First-principles data

r2SCAN, with independent particles gives Sc5SiSe5 [C2/m] an extinction coefficient k of the film at 365 nm of 1.74 and a film n at 365 nm of 2.71.
Meep, on r2SCAN predicts that CrB-type SrSi (gap: HSE06, wavelength: 260, period: 100, width: 30, height: 150) has a polarization contrast ratio of the wire grid at a wavelength of 260 nm of 25.9 dB and an optical transmittance of the wire grid at a wavelength of 260 nm of 48 %.
r2SCAN meta-GGA gives TaScCa₂O₆ [No. 14] a heat of formation of -3.5 eV/atom.
r2SCAN meta-GGA gives NbO₅P [No. 85] a shear modulus of elasticity of 59 GPa and a Young's modulus (Y) of 134 GPa.
HSE06 hybrid DFT predicts that orthorhombic CaTiO3 [Pnma] has a phonon thermal conductivity along a at 300 K from the BTE with HSE06 force constants of 3.19 W/(m K), a bb component of the lattice thermal conductivity tensor at 300 K (BTE with HSE06 force constants) of 2.91 W/(m K), a lattice thermal conductivity along the c axis at 300 K (BTE, HSE06) of 2.93 W/(m K), a Λ at κ_cum/κ_L = 0.5 (HSE06 phonon BTE, 300 K) of 1.2 nm, a mean phonon thermal conductivity κ_ph at 300 K for isotopically pure material (Boltzmann transport, HSE06) of 3.03 W/(m K) and a four-phonon scattering fraction for heat-carrying phonons at 300 K (BTE, HSE06) of 21.5 %. When CaTiO3 (Pnma) is measured, the thermal conductivity is 0.0473 W/(cm K), or 4.73 W/(m K) (317.8 K) and the thermal conductivity is 0.0439 W/(cm K), or 4.39 W/(m K) (335.2 K).
isotropic Eliashberg theory in r2SCAN gives Ti₂ScN₃ [No. 71] an isotropic Eliashberg T_c (r2SCAN) of 4.3 K.
r2SCAN+U gives Cu₁₂Gd₄Ba₈O₂₇ [No. 12] a V/N of 14 Å^3/atom.
r2SCAN meta-GGA predicts that SnInAg₅ [No. 11] has a mass density of 9.72 g/cm^3, a ΔE vs. competing phases of 24 meV atom⁻¹, an E_coh of 2.87 eV/atom and a DOS at E_F of 0.27 per eV per atom.
r2SCAN meta-GGA gives GaGd₃O [No. 62] (temperature: 300) (remark: without scattering by electrons or spins; metallic, and in good metals electrons carry most of the heat; the lattice part leaves out scattering by electrons, so may be too high) a lattice thermal conductivity along the most conductive direction at 300 K (BTE, r2SCAN) of 2.47 W/(m K), an average lattice thermal conductivity κ_L at 300 K without isotope scattering (Boltzmann transport equation, r2SCAN) of 2.17 W/(m K), a κ_ph,a (300 K, r2SCAN BTE) of 2.03 W/(m K), a lattice contribution to the thermal conductivity along b at 300 K (Boltzmann transport, r2SCAN meta-GGA) of 2.47 W/(m K) and a c-axis κ_lat at 300 K from first-principles Boltzmann transport (r²SCAN) of 1.97 W/(m K).
Boltzmann equation in r2SCAN gives Ba3CdTa2O9 [P-3m1] a relative coherence contribution to the lattice thermal conductivity at 300 K (BTE, r2SCAN) of 24.80 %, a r2SCAN Boltzmann-transport lattice thermal conductivity anisotropy (highest/lowest direction) at 300 K of 1.49, a minimum over directions of the lattice thermal conductivity κ_l at 300 K from r2SCAN Boltzmann transport of 1.77 W/(m K), a r2SCAN BTE mode-averaged phonon linewidth normalized by frequency at 300 K of 4.52 % and an orientationally averaged κ_lat at 300 K from r2SCAN of 2.36 W/(m K).
Boltzmann equation in the hybrid HSE06, with Zn's mass set to 24.3 predicts that ZnMgS₂ [No. 33] (temperature: 300, mass of: Zn, mass: 24.3) has an average κ_L at 300 K (HSE06 BTE, one element's mass modified) of 26.76 W/(m K), a phonon thermal conductivity κ_ph in the best heat-conducting direction at 300 K from HSE06 Boltzmann transport, with the mass of one atomic species altered of 27.19 W/(m K), a lowest directional κ_L at 300 K from the HSE06 phonon Boltzmann transport equation with one element's mass modified of 26.08 W/(m K), a phonon thermal conductivity anisotropy (highest/lowest direction) at 300 K from the Boltzmann equation in HSE06, with mass substitution on one element of 1.04, an average isotopically pure lattice thermal conductivity at 300 K (BTE, HSE06, atomic mass of one element changed) of 28.07 W/(m K) and a phonon ⟨Γ/ω⟩ at 300 K (HSE06, BTE, modified mass for one element) of 0.69 %.
r2SCAN+rVV10 predicts that BaPo [No. 225] has a lattice thermal conductivity along the most conductive direction at 300 K (BTE, r2SCAN) of 6.48 W/(m K).
r2SCAN meta-GGA predicts that Sc₂Pt₂O₇ [No. 227] has a κ_ph,a (300 K, r2SCAN BTE) of 16.65 W/(m K), a lattice contribution to the thermal conductivity along b at 300 K (Boltzmann transport, r2SCAN meta-GGA) of 16.65 W/(m K), a c-axis κ_lat at 300 K from first-principles Boltzmann transport (r²SCAN) of 16.65 W/(m K), a phonon mean-free-path at a normalised accumulated thermal conductivity of 0.5 at 300 K (Peierls–Boltzmann equation, r²SCAN) of 186.6 nm, an average lattice thermal conductivity κ_L at 300 K without isotope scattering (Boltzmann transport equation, r2SCAN) of 16.68 W/(m K) and a 4-phonon to total scattering rate ratio for heat-carrying modes (phonon BTE, r2SCAN, 300 K) of 5.0 %.
an optimally tuned hybrid predicts that calcium ferrite-type CaAl2O4 [Pnma] has a theoretical band gap of 8.2 eV.
DFT (PBEsol) predicts that the (112̄2) facet of Cd₂Na [No. 191] has a surface formation energy of 0.5 J/m2.
r2SCANh gives Bi2TeO6 [Cmce] a V/N of 13 Å^3/atom.